Calculated properties

Task: estimate the HSEsol result for orthorhombic In2AlAsP3H3 (#36).
Answer: E_f -0.24 eV atom⁻¹

Task: estimate the r2SCAN result for hexagonal MnNiAs (#189).
Answer: E_FM − E_min (minimum over collinear and non-collinear orders) 24 meV per magnetic atom

Q: What does r2SCAN+rVV10 give for hexagonal Rb2Te2 (#189)?
A: The volumetric mass density is 3.79 g/cc, the energy relative to competing phases is 31 meV per atom and the E_coh is 2.67 eV atom⁻¹.

Task: estimate the PBEsol, harmonic result for hcp gold (#194).
Answer: lowest zone-centre optic phonon wavenumber calculated with PBEsol (negative when imaginary) 39 cm-1, highest Γ-point phonon frequency without LO-TO splitting (PBEsol) 145 cm-1, lowest phonon frequency at cell-doubling q-points (PBEsol, negative if imaginary) 29 cm-1, most negative imaginary-mode wavenumber calculated with the PBEsol functional (0 if none) 0 cm-1, upper edge of the PBEsol phonon spectrum 152 cm-1 and average phonon frequency (PBEsol) 89 cm-1

In the lab, CaMg2Bi2 (P-3m1) shows a density of 5.8 g/cm³ (Al2CaSi2 type, direct density measurement).
Q: What does r2SCAN+rVV10 give for CaMg2Bi2 (P-3m1)?
A: The volumetric mass density is 5.66 g/cc, the energy relative to competing phases is -93 meV per atom and the E_coh is 2.89 eV atom⁻¹.

Task: estimate the r2SCAN+rVV10 result for rhombohedral Ag7Cd3Ga9Te20 (#146).
Answer: mean atomic volume 29.4 Å³/atom

As measured, K3Li2Nb5O15 (P4bm) has a band gap of 3.2 eV (298 K).
Q: What does HSE06 give for tungsten-bronze-type K3Li2Nb5O15?
A: The theoretical band-gap energy is 4.16 eV.

Task: estimate the r2SCAN+rVV10 result for rhombohedral trifluoroamine oxide (13-41) (#160).
Answer: surface formation energy 0.07 J/m²

Task: estimate the PBEsol result for trigonal Mg2Ni9Ge7 (#164).
Answer: shear modulus G 63 GPa and E-modulus 163 GPa

Q: What does HSE06 give for trigonal SrAlGeO3(BO3) (#147)?
A: The theoretical direct band gap is 5.66 eV.

Q: What does r2SCAN give for orthorhombic ZnBe2Se3 (#44)?
A: The shear modulus G is 46 GPa and the E-modulus is 114 GPa.

Experiment gives Y5Si3 (P63/mcm) a density of 4.46 g/cm³ (Mn5Si3 type).
Task: estimate the r2SCAN result for Mn5Si3-type Y5Si3.
Answer: volumetric mass density 4.43 g/cc, energy relative to competing phases -54 meV per atom, E_coh 5.11 eV atom⁻¹ and density of states at the Fermi level 0.51 per eV per atom

Task: estimate the r2SCAN result for rock-salt ScSe (Fm-3m).
Answer: volumetric mass density 5.06 g/cc, energy relative to competing phases 33 meV per atom and density of states at the Fermi level 0.59 per eV per atom

Task: estimate the r2SCAN result for hexagonal barium hafnium sulfide (10-13) (#194) (remark: perhaps lowered by a distortion).
Answer: surface formation energy 0.68 J/m²

Task: estimate the HSE06 result for MgC2 (P42/mnm).
Answer: mean atomic volume 12.7 Å³/atom

Q: What does r2SCAN+rVV10 give for tetragonal rhodium(IV) oxide (#87)?
A: The charge-current spin polarization P_j (majority spin positive) is 0.00 %, the rms group velocity of electrons at the Fermi energy is 1.40 10⁵ m/s, the ω_p,min over all directions is 0.80 eV, the ρ_0λ is 67.0 10⁻¹⁶ Ω m², the resistivity times electron mean free path along the axis where the product is smallest is 39.9 10⁻¹⁶ Ω m² and the product of bulk resistivity and mean free path along the least favourable axis is 101.5 10⁻¹⁶ Ω m².

Q: What does r2SCAN give for BaAl2Sb2O7 (R32)?
A: The clamped-ion permittivity ε_∞ computed with the r2SCAN functional is 3.30.

Q: What does r2SCAN+rVV10 give for CdZn2I6 (Fdd2)?
A: The magnetization M is 0.00 μ_B/atom.

Task: estimate the r2SCAN+rVV10 result for ZnBeTe2 (P-4m2) (temperature: 300).
Answer: largest eigenvalue of κ_lat (r2SCAN, phonon BTE, T = 300 K) 22.61 W/(m K), mean κ_lat at room temperature with no phonon–isotope scattering (r2SCAN phonon BTE) 23.37 W/(m K), four-phonon contribution to the total scattering rate of heat-carrying phonons at room temperature (BTE, r2SCAN) 12.0 %, mean free path above which phonons carry half of the heat at room temperature (Boltzmann transport, r²SCAN) 118.9 nm, r2SCAN-BTE κ_l ∥ a at room temperature 22.61 W/(m K) and b-axis κ_l at room temperature obtained by solving the BTE with the r²SCAN functional 22.61 W/(m K)

Task: estimate the r2SCAN with the gap of HSE06, with independent particles result for triclinic Na2MgCd3Al2Te8 (#1).
Answer: imaginary part of the film's refractive index at 248 nm 1.46 and thin-film refractive index (n) at λ = 248 nm 2.69

Task: estimate the r2SCAN result for rhombohedral Ba6Gd2W3O18 (#148) (remark: the magnetic order is undecided).
Answer: maximum local magnetic moment 6.81 Bohr magnetons, magnetization 0.37 T and energy gain of the FM state over the most stable alternative spin configuration 0.0 meV per magnetic atom

Q: What does r2SCAN+U with independent particles and r2SCAN+U's gap give for monoclinic MnPtO4 (#13) (gap: own, wavelength: 589, thickness: 500)?
A: The spread in the absorption edge across light polarizations is 0.23 eV, the absorption coefficient at 589 nm is 19.74 per μm, the photovoltaic efficiency limit for an absorber thickness of 500 nm is 14.0 % and the ion-clamped dielectric constant within the independent-particle approximation (IPA) is 10.97.

Q: What does r2SCAN+rVV10 give for cubic CsScP2Se6 (#198)?
A: The mean atomic volume is 30.3 Å³/atom.

Q: What does PBEsol give for trigonal MoTe3O9 (#159)?
A: The shear modulus G is 36 GPa and the E-modulus is 85 GPa.

Task: estimate the r2SCAN result for orthorhombic LuNiSi3 (#65).
Answer: volumetric mass density 6.76 g/cc, energy relative to competing phases -21 meV per atom, E_coh 5.27 eV atom⁻¹ and density of states at the Fermi level 0.23 per eV per atom

Q: What does r2SCAN+rVV10 give for orthorhombic LiVWS4 (#51)?
A: The mean atomic volume is 16.3 Å³/atom.

Task: estimate the r2SCAN result for orthorhombic ScAl16N17 (#36).
Answer: piezoelectric coefficient e_33 along the direction of its maximum 1.72 C/m2, maximum longitudinal piezoelectric coefficient d_33 6.5 pC/N, maximum longitudinal piezoelectric voltage coefficient 63.4 mV m/N, largest shear piezoelectric strain constant 7.6 pC/N, hydrostatic charge constant (d_h) 1.4 pC/N and largest squared coupling factor of the longitudinal thickness mode 8.7 %

Q: What does r2SCAN give for V3Co20B6 (Fm-3m)?
A: The shear modulus G is 116 GPa and the E-modulus is 301 GPa.

Experiment gives CuAlO2 (R-3m) a thermal conductivity of 3.5 W/(m K) (delafossite, 298 K, bulk material).
Task: estimate the Slack's formula on r2SCAN+U's elastic constants result for delafossite copper aluminum dioxide (#166).
Answer: lattice thermal conductivity at room temperature from the Slack model 17.8 W/(m K)

Q: What does r2SCAN give for orthorhombic Hf3NiO (#63)?
A: The magnetization M is 0.00 μ_B/atom.

Task: estimate the r2SCAN+rVV10 result for hexagonal BaY3(O2)F9 (#187).
Answer: E_f -4.00 eV atom⁻¹

Task: estimate the PBEsol result for Rh5SnSi2 (I4/mcm).
Answer: volumetric mass density 10.13 g/cc, energy relative to competing phases 95 meV per atom and density of states at the Fermi level 0.45 per eV per atom